Calculated properties

Q: What does r²SCAN+rVV10 give for the etch step (*Si)SiHCl2 + HF(g) → *SiH + SiHCl2F(g) (HF breaking the last Si-Si back bond) on Si(111), with one H on each top Si atom (1.15 nm² cell) (remark: this method missed its lab check on barriers)?
A: The E$_{a}$ (from the adsorbed state) is 1.48 eV, the ΔE$_{TS}$ vs. isolated reactants is 1.25 eV and the ΔE‡_rev (adsorbed products → TS) is 2.57 eV.

Task: estimate the r2SCAN result for interstitial B ($\mathrm{B_{i}}$) in 4H-silicon carbide (#186) (4H polytype, charge +1, C3v symmetry, local vibrational mode: the highest of 2, mostly of atoms other than the defect's B, 2-fold degenerate, in a phonon gap) (remark: its lab check passed, but had no case like this).
Answer: harmonic wavenumber 697 1/cm

Task: estimate the PBEsol result for wurtzite-type GaN (stress-free, single domain) (remark: not checked against measurements).
Answer: e33 0.75 C/m2, e31 -0.43 C/m2, e15 -0.29 C/m2 and e31,f piezoelectric coefficient of a substrate-clamped film -0.61 C/m2

Task: estimate the r2SCAN result for Al incorporated on the Ir sublattice ($\mathrm{Al_{Ir}}$) in IrO$_{2}$ (iridium oxide) (#136) (rich conditions defined by equilibrium with the elemental solids or by vacancy formation energies falling to zero, other intermetallic or compound phases disregarded) (remark: not checked against measurements).
Answer: solution energy of Al under Ir-rich conditions, relative to bulk Al -5.64 eV and solution energy of Al under O-rich conditions, relative to bulk Al -8.50 eV

Q: What does r²SCAN+rVV10 give for Rh6 cluster on Cu(111) (minimum-energy surface-parallel geometry)?
A: The minimum intra-cluster Rh-Rh bond length is 2.42 angstrom, the distance to the nearest surface Cu atom is 2.48 angstrom, the Bader net charge on the supported cluster (positive = electron-deficient) is -0.68 e, the Hirshfeld-partitioned net spin moment on the supported cluster is 3.8 Bohr magnetons and the E$_{adh}$ (vs. isolated cluster at its as-adsorbed geometry, positive if bound) is 13.01 eV.

Task: estimate the r2SCAN result for an In atom (bonded to 6 O; 2.92 Å from the defect) at interstitial H (charge +1; as a hydroxyl; nearest metals Zn at 2.2 Å, In at 2.5 Å, In at 2.5 Å, Zn at 2.7 Å and In at 2.8 Å) in non-crystalline In-Zn oxide of metal composition In:Zn = 5:1 (remark: such values missed their lab check, which had only other elements; a learned potential made the glass).
Answer: ¹¹⁵In quadrupolar coupling constant C_Q 114 MHz and quadrupolar asymmetry parameter η$_{Q}$ 0.60

Task: estimate the PBEsol ΔSCF on r²SCAN+rVV10 geometries result for a surface W atom (bonded to 10 W, and to O of the adsorbate; 0.1 Å above the adsorbate-free surface's top heavy atom) beside reacted W(CO)6 (split into C5O5W (on W) and CO (on W)) on pristine tungsten (110) substrate (adsorbed at an areal density of 0.88/nm²) (remark: its lab check passed, but had no case like this; other products may be lower).
Answer: W 4f7/2 core-level binding energy (CLBE, Fermi-level reference, aligned to one measured peak) 31.40 eV and ΔBE(W 4f7/2) vs. the substrate peak 0.01 eV

Task: estimate the r²SCAN+rVV10 result for the band of the O-H stretch of OH bonded to Si (2 modes per cell) at the reacting site before the step Hf-O-H* + HfCl4 → Hf-O-HfCl3* + HCl (earlier: HfCl4 binds at O-H and loses Cl as HCl, then H2O replaces the grafted group's Cl with OH, releasing HCl (three times)) on (101) surface of α-cristobalite SiO$_{2}$ with 4.9 Q³ silanols/nm² (cell covering 1.6 square nanometres) (remark: such values missed their lab check in r2SCAN+rVV10).
Answer: harmonic band position averaged over modes with intensities as weights 3784 1/cm, ν$_{anh}$ (Morse estimate) 3595 1/cm and ω$_{harm}$ (D in place of H) 2756 1/cm

Task: estimate the LDA result for wurtzite Ga$_{0.75}$Sc$_{0.25}$N alloyed with Y at 16.7% of the cation sites (zero stress, one Ga$_{28}$Sc$_{12}$Y$_{8}$N$_{48}$ special quasirandom structure (SQS), single-domain) (remark: not checked against measurements).
Answer: elastic stiffness coefficient c11 (Voigt notation) 248 GPa, elastic stiffness coefficient c12 (Voigt notation) 144 GPa, elastic stiffness coefficient c13 (Voigt notation) 126 GPa, elastic stiffness coefficient c33 (Voigt notation) 184 GPa and elastic stiffness coefficient c44 (Voigt notation) 71 GPa

Task: estimate the DLPNO-CCSD(T)/CBS//B3LYP-D4 plus ωB97M-V/SMD solvation result for the aqueous cleavage of the B-O bond of [B(OH)2F-OSiH3]⁻ (a cluster model of borosilicate glass) by acid hydrolysis with H3O⁺ (reactants plus 3 explicit H2O, etchant conc. 1 M, dissociative mechanism) (remark: this method missed its lab check; the change with temperature is unreliable).
Answer: log10 of the Eyring rate constant per bond (s⁻¹) at 80 °C and 1 M etchant 7.8 and log10 of the Eyring rate constant per bond (s⁻¹) at 160 °C and 1 M etchant 7.2

Task: estimate the LAK on r²SCAN geometries result for an O vacancy (charge +1; the missing O was bonded to 1 Ga and 3 Zn; nearest metals Zn at 1.8 Å, Zn at 1.9 Å, Zn at 2.6 Å, Ga at 3.0 Å and In at 3.4 Å) in InGaZnO$_{4}$ in the amorphous state (remark: not checked against measurements; a learned potential made the glass; this form is never the stable one in HSE06).
Answer: second-moment width √M$_{2}$ of the full In, Ga and H ESR hyperfine envelope 7.4 mT, standard deviation of the full EPR spectrum due to In, Ga and H hyperfine splittings excluding the largest-contributing nucleus 5.8 mT and spin PR (fraction of the ~170-atom supercell) 0.047

Task: estimate the ωB97X-D3(BJ) result for the gas-phase ligand exchange Si(CH3)3(N(CH3)2) + Zn(C2H5)2 → Si(CH2CH3)(CH3)3 + Zn(N(CH3)2)(C2H5).
Answer: r(Si–C) for the bond formed in the first product 1.88 angstrom, Mayer bond order (MBO) of the newly formed Si–C bond in the first product 1.07, Hirshfeld charge of Si in the first product 0.38 e, Zn-N distance (new bond, second product) 1.82 angstrom, Mayer bond order between the newly bonded Zn and N atoms in the second product 0.98 and Hirshfeld partial charge q(Zn) in the second product 0.50 e

Task: estimate the LDA result for the Ruddlesden-Popper phase Sr$_{2}$TiO$_{4}$ (monodomain I4/mmm phase under (001) epitaxial strain of +0.5%, referred to ideal Ruddlesden-Popper axes a ≤ b, fixed-strain response at 0 K) (remark: the same calculation in r2SCAN+rVV10 missed its lab check).
Answer: avg. static dielectric constant κ 61.6, static dielectric constant ε$_{s}$ normal to the film plane 18.0, static ε$_{r}$ (E ∥ a) 83.4, static permittivity in the b direction 83.4 and static k value in the c direction 18.0

Task: estimate the HSE06 ΔSCF on r²SCAN+rVV10 geometries result for an N atom (in C6H18HfN3; bonded to 2 C and Hf, and to La of the surface) of the adsorbed product of the step Hf(NMe2)4 → Hf(NMe2)3* + NMe2* on unfunctionalized (0001) face of hexagonal La$_{2}$O$_{3}$ (adsorbed at an areal density of 0.83/nm²) (remark: its lab check passed, but had no case like this; the product may have lower forms; a little less sure, as it converged slowly).
Answer: nitrogen 1s ionisation energy referred to the adsorbate-free surface's vacuum level after calibration against a single measured line 402.14 eV

Q: What does scalar-relativistic r²SCAN give for an isolated He⁰–Kr⁰ atom pair (for the lowest-energy unrestricted determinant found)?
A: The S² expectation value at an internuclear distance of 0.3 Å is 0.00, the S² expectation value at an internuclear distance of 0.35 Å is 0.00, the S² expectation value at an internuclear distance of 0.4 Å is 0.00, the S² expectation value at an internuclear distance of 0.45 Å is 0.00, the S² expectation value at an internuclear distance of 0.5 Å is 0.00 and the S² expectation value at an internuclear distance of 0.6 Å is 0.00.

Task: estimate the HSE06+rVV10 on r²SCAN+rVV10 geometries result for single Na atom on suspended graphene with a hexavacancy (one C6 ring missing) whose 6 rim atoms are each saturated with one F (remark: the same calculation in r2SCAN+rVV10 missed its lab check).
Answer: E$_{ads}$ at the most favorable site, referenced to the isolated atom, positive for binding 1.46 eV, transition-state energy relative to the isolated atom, for passage through the sheet -1.24 eV, lowest-energy-site energy with respect to an adatom on the pristine monolayer -0.67 eV and saddle-point energy for permeation through the sheet, relative to an adatom on the pristine sheet -0.44 eV

Task: estimate the rev-vdW-DF2 result for TaI$_{5}$* + SiCl$_{3}$* -> TaI$_{4}$* + SiCl$_{3}$I* on Si-terminated TaSi$_{2}$ (10$\bar{1}$2) (remark: this method missed its lab check; the barrier may be far too high, as the path may not begin at the reactant's lowest pose; only an estimate, as no saddle converged; further bonds break past the saddle).
Answer: E$_{a}$ relative to separately adsorbed reactants 0.87 eV

Q: What does PBE0-D3(BJ)//ωB97X-D3(BJ) give for the gas-phase dissociation ScCl3(SMe2) → ScCl2(SMe2) + Cl (remark: not checked against measurements)?
A: The bond dissociation energy at 0 K is 5.29 eV.

Q: What does LAK + Landauer transport give for P substituting for Al at the (211) twin boundary in θ-CuAl2 (solute coverage of 2.71 nm⁻²) (remark: the same calculation in r2SCAN missed its lab check on pure metals' clean boundaries; may include another fault beside the boundary; may not be converged)?
A: The additional specific resistance due to the solute is 0.25 fΩ m², the specific resistance is 1.20 fΩ m², the mean electron reflection probability is 52.7 % and the G/A (Landauer) is 0.4403 ×10¹⁵ S/m².

Q: What does TASK on r²SCAN geometries give for Sn-doped ZnO (P63mc, 1.39% of Zn sites substituted, 5.9×10²⁰ cm⁻³) (periodic neutral impurities, r2SCAN lattice of the undoped host, spin-orbit coupling neglected) (remark: not checked against measurements; the conduction band edge is ill-defined)?
A: The shift of the lowest split CBM level upon doping is -0.374 eV, the unfolded spectral weight of the lowest component of the split conduction band minimum is 74 %, the conduction band edge shift ΔE$_{c}$ on doping (second-lowest split level) is 0.709 eV and the spectral weight of the second-lowest CBM-derived level is 24 %.

Q: What does rev-vdW-DF2//r²SCAN+rVV10 give for the reaction Ga(CH3)3(g) + H* → Ga(CH3)2* + CH4(g) (exchange with a surface group; the molecule's C atom bonds to the surface group's H atom, and the rest of the molecule stays on the surface) at a surface P atom on H-covered InP(001)-2×2 (one H on each dimer, 1.39 nm² cell) (remark: not checked against measurements)?
A: The binding energy before reaction (negative if bound) is -0.81 eV, the ΔE$_{rxn}$ from the separated reactants to the separated products is -1.02 eV, the ΔE$_{rxn}$ from the separated reactants to the adsorbed products, prior to desorption is -1.18 eV and the desorption energy of the gas-phase product is 0.16 eV.

Task: estimate the HSE06//r²SCAN+rVV10 result for the reaction S(surface) + 1/2 O2(g) → O(surface) + 1/2 S2(g) on monolayer MoS2, after replacing 5.7 S per nm² by O (1.40 nm² cell) (remark: not checked against measurements).
Answer: mean reaction energy between zero coverage and this coverage -0.15 eV

Q: What does transition-state theory on optB88-vdW//r²SCAN+rVV10 give for (cyclopentadienyl)tris(dimethylamido)hafnium adsorbed on β-Si$_{3}$N$_{4}$(0001) with 6.0 × 10¹⁴ cm⁻² OH and 6.0 × 10¹⁴ cm⁻² NH (cell footprint 1.50 nm²) (remark: not checked against measurements; the slab has a lower form)?
A: The E$_{a}$(molecular desorption, 250 °C) in the Arrhenius rate law is 0.78 eV, the log10 of the first-order rate constant for molecular desorption in s⁻¹ at 150 °C is 9.7, the log10 of the first-order rate constant for molecular desorption in s⁻¹ at 250 °C is 11.5 and the log10 of the first-order rate constant for molecular desorption in s⁻¹ at 350 °C is 12.7.

Q: What does HSE06 + transition-state theory with a kT/h prefactor give for a regular O atom near the interface of amorphous HfO2 on amorphous InGaZnO4 (2.0 Å into the amorphous InGaZnO4 from interface 2, total charge +1, reaction: O-H → H on another O, sought towards the channel's middle) (remark: one path at one site in one model; may include a change elsewhere in the stack; more than one step, with one saddle converged; not checked against measurements)?
A: The order of magnitude, log10(k/s⁻¹), of the forward rate with zero-point vibrational energy correction at 125 °C is 2.0, the order of magnitude, log10(k/s⁻¹), of the forward rate with zero-point vibrational energy correction at 400 °C is 6.7, the log10 k$_{r}$ (s⁻¹, ZPE-corrected, T = 125 °C) is -3.9 and the log10 k$_{r}$ (s⁻¹, ZPE-corrected, T = 400 °C) is 3.2.

Task: estimate the ωB97M-V/C-PCM//B3LYP-D4 result for the breaking of the silicon-silicon bond in SiH$_{2}$(OH)-SiH$_{3}$ (a molecular model of silicon) by the HF$_{2}$⁻ ion in water (3 added explicit waters, c(etchant) = 1 mol/L, along the associative path) (remark: this method missed its lab check).
Answer: relative Gibbs energy of the pre-reactive complex (25 °C, separated reactants as zero) 23.4 kJ/mol, activation free energy from the separated reactants to the first transition state (Si–F bond formation) at 25 °C 50.6 kJ/mol, ΔG(INT1, adduct) at 25 °C relative to separated reactants 27.1 kJ/mol, Gibbs energy change from the separated reactants to transition state 2 (Si–Si bond scission) at 25 °C 59.2 kJ/mol, free energy of intermediate 2, with the bond cleaved and a new group on the centre, relative to the isolated reactants at 25 °C 49.3 kJ/mol and Gibbs free energy of TS3 (H transfer) relative to the separated reactants at 25 °C 50.4 kJ/mol

Q: What does r2SCAN give for Hf$_{0.5}$Zr$_{0.5}$O$_{2}$ (polar orthorhombic Pca2₁) doped with Fe on 18.8% of the cation sublattice and charge-balanced by vacancies on 4.69% of O sites (fully relaxed Hf$_{13}$Zr$_{13}$Fe$_{6}$O$_{61}$ supercell, one special quasi-random structure) (remark: not checked against measurements; an electronic state is unsure)?
A: The Hill average of the bulk modulus, K$_{H}$ is 187 GPa and the shear modulus (Voigt–Reuss–Hill average) is 86 GPa.

Q: What does rev-vdW-DF2 give for the reaction C2* → 2 C* on N-terminated ε-TaN(10-11) (remark: not checked against measurements)?
A: The ΔE$_{rxn}$ (species adsorbed separately) is 1.11 eV.

Task: estimate the LDA on r²SCAN+rVV10 geometries result for the (100) 180° DW in polar Pca21-phase Hf$_{0.5}$Zr$_{0.5}$O$_{2}$ (with the tetragonal pattern reversed and the polar layers shifted by half a cell, cations ordered in planes that alternate along c) (remark: not checked against measurements; the cell's two walls differ).
Answer: γ$_{DW}$ 759.8 mJ/m² and domain-wall migration barrier for a one-step shift of the whole wall, with O staying in its cation tetrahedron 228.7 mJ/m²

Task: estimate the HSE06 result for near-interface O interstitial in Si$_{4}$O$_{5}$N$_{2}$/Si(001) (0.9 Å into the Si from interface 2, bonded to 2 Si at charge 0) (remark: one site in one model; shallow levels aren't counted).
Answer: charge state stable for all Fermi levels in the Si band gap 0.00 e

Task: estimate the PBEsol result for wurtzite GaN with Gd on 16.7% of the cation sites ((0001) film at -2% biaxial strain, one quasi-random Ga40Gd8N48 cell) (remark: the same calculation in r2SCAN+rVV10 missed its lab check).
Answer: in-plane optical dielectric constant (perpendicular to c) 6.31 and ε$_{∞}$ parallel to c 6.54

Q: What does r2SCAN give for the inclusion of four cubically stacked layers on (0001) in BN (P63mc) (both faces together, repeated every 55 Å) (remark: not checked against measurements)?
A: The calculated band gap reduction is 0.429 eV, the ΔE$_{v}$ relative to the perfect crystal is 0.013 eV and the conduction band minimum relative to that of the pristine bulk is -0.416 eV.

Q: What does r²SCAN+rVV10 give for a free-standing (101) slab of polar orthorhombic (Pca21) Hf$_{0.5}$Zr$_{0.5}$O$_{2}$ with 8 cation layers (polar c axis, alternating Hf and Zr planes, 1×2 supercell, 1 F⁻ adsorbed on the positive surface and 1 O replaced by F on the negative surface per 74 Å² cell) (remark: not checked against measurements)?
A: The average bond distance in metal layer 7 counting from the positively polarised surface is 2.129 angstrom and the average bond distance in metal layer 8 counting from the positively polarised surface is 2.072 angstrom.